First-principles data

Task: estimate the DFT-r2SCAN result for Y2RhSi3 [P6_3/mmc, #194].
Answer: reflectance (450 nm) 45 %, reflectance (550 nm) 48 %, reflectance (633 nm) 51 % and reflectance (650 nm) 51 %

Task: estimate the DFT-r2SCAN result for BaMg4AgIn2 [R-3m, #166].
Answer: reflectance (450 nm) 72 %, reflectance (550 nm) 72 %, reflectance (633 nm) 66 % and reflectance (650 nm) 65 %

Q: What does DFT-r2SCAN give for MnFe2Ru [I4/mmm, #139]?
A: The reflectance (450 nm) is 65 %, the reflectance (550 nm) is 62 %, the reflectance (633 nm) is 58 % and the reflectance (650 nm) is 58 %.

Task: estimate the DFT-r2SCAN result for SrCa2Au4 [Immm, #71].
Answer: reflectance (450 nm) 48 %, reflectance (550 nm) 50 %, reflectance (633 nm) 52 % and reflectance (650 nm) 53 %

Q: What does DFT-r2SCAN give for Ni8Sn2Sb [Immm, #71]?
A: The reflectance (450 nm) is 44 %, the reflectance (550 nm) is 57 %, the reflectance (633 nm) is 62 % and the reflectance (650 nm) is 63 %.

Task: estimate the DFT-r2SCAN result for TiPd4Au [Cmme, #67].
Answer: reflectance (450 nm) 64 %, reflectance (550 nm) 67 %, reflectance (633 nm) 62 % and reflectance (650 nm) 62 %

Q: What does DFT-r2SCAN give for Hf6TaSn [Pm-3, #200]?
A: The reflectance (450 nm) is 53 %, the reflectance (550 nm) is 56 %, the reflectance (633 nm) is 61 % and the reflectance (650 nm) is 62 %.

Task: estimate the DFT-r2SCAN result for MgIr2In2 [Immm, #71].
Answer: reflectance (450 nm) 47 %, reflectance (550 nm) 50 %, reflectance (633 nm) 52 % and reflectance (650 nm) 53 %

Task: estimate the DFT-r2SCAN result for LaNi6Ga4 [P-6m2, #187].
Answer: reflectance (450 nm) 44 %, reflectance (550 nm) 54 %, reflectance (633 nm) 59 % and reflectance (650 nm) 60 %

Q: What does DFT-r2SCAN give for La3Ru2Ga3 [C2/m, #12]?
A: The reflectance (450 nm) is 51 %, the reflectance (550 nm) is 54 %, the reflectance (633 nm) is 55 % and the reflectance (650 nm) is 55 %.

Q: What does DFT-r2SCAN give for V2B3 [Cmcm, #63]?
A: The reflectance (450 nm) is 50 %, the reflectance (550 nm) is 51 %, the reflectance (633 nm) is 54 % and the reflectance (650 nm) is 54 %.

Task: estimate the DFT-r2SCAN result for Cu5Au [Cm, #8].
Answer: reflectance (450 nm) 60 %, reflectance (550 nm) 65 %, reflectance (633 nm) 69 % and reflectance (650 nm) 69 %

Task: estimate the DFT-r2SCAN result for HfVSb [I4/mmm].
Answer: reflectance (450 nm) 47 %, reflectance (550 nm) 49 %, reflectance (633 nm) 49 % and reflectance (650 nm) 49 %

Q: What does r²SCAN+rVV10 give for Sc5SbTe4 [Immm, #71]?
A: The reflectance (450 nm) is 29 %, the reflectance (550 nm) is 25 %, the reflectance (633 nm) is 25 % and the reflectance (650 nm) is 25 %.

Task: estimate the DFT-r2SCAN result for Co4AgGa5 [P4/mmm].
Answer: reflectance (450 nm) 43 %, reflectance (550 nm) 46 %, reflectance (633 nm) 51 % and reflectance (650 nm) 52 %

Q: What does DFT-r2SCAN give for Ca2IrSn2 [C2/m, #12]?
A: The reflectance (450 nm) is 46 %, the reflectance (550 nm) is 42 %, the reflectance (633 nm) is 43 % and the reflectance (650 nm) is 43 %.

Q: What does DFT-r2SCAN give for V5B2As [I4/mcm, #140]?
A: The reflectance (450 nm) is 51 %, the reflectance (550 nm) is 52 %, the reflectance (633 nm) is 56 % and the reflectance (650 nm) is 56 %.

Q: What does DFT-r2SCAN give for La2Zn17 [R-3m]?
A: The reflectance (450 nm) is 70 %, the reflectance (550 nm) is 68 %, the reflectance (633 nm) is 65 % and the reflectance (650 nm) is 64 %.

Q: What does DFT-r2SCAN give for Ca2PdSi2 [C2/m, #12]?
A: The reflectance (450 nm) is 41 %, the reflectance (550 nm) is 40 %, the reflectance (633 nm) is 40 % and the reflectance (650 nm) is 40 %.

Q: What does DFT-r2SCAN give for Pd2HfSb [P63/mmc]?
A: The reflectance (450 nm) is 42 %, the reflectance (550 nm) is 48 %, the reflectance (633 nm) is 47 % and the reflectance (650 nm) is 47 %.

Task: estimate the DFT-r2SCAN result for Zr2PtGa2 [C2/m, #12].
Answer: reflectance (450 nm) 44 %, reflectance (550 nm) 49 %, reflectance (633 nm) 51 % and reflectance (650 nm) 51 %

Q: What does DFT-r2SCAN give for Y3Ni3Ir [Cmcm, #63]?
A: The reflectance (450 nm) is 56 %, the reflectance (550 nm) is 57 %, the reflectance (633 nm) is 57 % and the reflectance (650 nm) is 57 %.

Q: What does DFT-r2SCAN give for CaPt2Au3 [P6/mmm]?
A: The reflectance (450 nm) is 49 %, the reflectance (550 nm) is 54 %, the reflectance (633 nm) is 56 % and the reflectance (650 nm) is 57 %.

Q: What does DFT-r2SCAN give for Ba2Pd3AuGe4 [P-4m2]?
A: The reflectance (450 nm) is 40 %, the reflectance (550 nm) is 59 %, the reflectance (633 nm) is 64 % and the reflectance (650 nm) is 65 %.